NaDySe2 (R-3m, #166), point defect V_Na, at the allowed chemical potentials that minimize its formation energy by r2SCAN+rVV10 with HSE06 band edges (remark: further charges may be stable) → ΔHf (EF = E_VBM + Eg/2) 0.23 eV
Ag2HgSiS4 (Pmn21, #31), point defect V_Hg, at the allowed chemical potentials that minimize its formation energy by r2SCAN with HSE06 band edges → ΔHf (EF = E_VBM + Eg/2) 0.73 eV
HfS2 (R-3m), Fe on Hf's site, in the growth that favours it most by r2SCAN+rVV10 with HSE06 band edges → ΔHf (EF = E_VBM + Eg/2) 1.49 eV
CaMg3GeN4 (Cm), interstitial H, in equilibrium with the phases into which the crystal would decompose by r2SCAN with HSE06 band edges (remark: further charges may be stable) → ΔHf (EF = E_VBM + Eg/2) 0.80 eV